Calculated properties

## NiPtMo (Imm2)
DFT-r2SCAN results
DOS within ~0.4 eV of EF: 0.646 states/eV per atom

## AlBNP (P3m1), Ge_Al, 1 out of 9
PBE+D3(BJ) results
substitution energy: 1.70 eV

## SnCuO2 (P4mm)
DFT (LDA) results
DOS within ~0.2 eV of EF: 0.481 states/eV per atom
average band velocity magnitude at EF: 3.131 10⁵ m/s

## KRbGeF6 (11-20) (P3m1), 8.8 Å thick
HSE06@PBE results
calculated minimum direct band gap: 7.531 eV

## Co2NiSi6 (11-20) (P-3m1), 5.6 Å thick
BLYP results
work function Φ: 4.47 eV

## WMoS2Se2 (Pm)
DFT (LDA) results
remark: doubtful: it includes the strain energy of another functional's geometry
ΔHf: -0.87 eV per atom

## InGaAl10As12 (Amm2)
DFT-PBEsol results
remark: doubtful
static dielectric constant ε0: 12.2

## Ta2NbCN2 (P1), Hf substituting for Nb, 1 in 6
DFT-PBEsol results
DOS within ~0.4 eV of EF: 0.263 states/eV per atom

## Hf3SrBa2O9 (Cmmm)
rSCAN results
electron band mass: 0.49 m0

## AlGaIn2O6 (R3), Hg_Al, 1 out of 4
DFT-PBE results
total spin moment ms of the cell: 0.999 μB
highest spin magnetic moment among all atomic sites: 0.121 μB

## Ag2O3 (010) (Fdd2), 12.9 Å thick
PBE+D3 results
electron affinity: 6.74 eV

## In8TeSSe6 (P3m1), neutral Te-on-In antisite (site 2 of 8), 48-atom cell
r2SCAN+D3(BJ) results
average displacement of first-nearest-neighbor atoms away from the defect site: 0.209 Å
max. displacement of host atoms: 0.380 Å

## W2Ti (001) (C2/m), 9.0 Å thick
DFT-PBE results
calculated energy gap: 0.00 eV

## ScLuSi2O7 (C2), F_i^{0}, supercell size: 33 atoms, reference: pure elements
SevenNet-0 (machine-learned potential) results
E_f: -0.98 eV

## CuAu-ordered GaAlN2 (P-4m2)
DFT-PBEsol results
ΔH_mix relative to GaN (F-43m) and AlN (F-43m): 1.231 meV per atom

## In2GaP3 (Cmc21)
DFT-PBEsol results
electron band mass: 0.07 m0